First-principles data

| crystal | symmetry | method | volume [Å³/atom] |
|---|---|---|---|
| KSrRu2O6 | I4/mmm | r2SCAN | 12.0 |
| monoclinic BaB2O2F4 | #5 | PBE | 14.9 |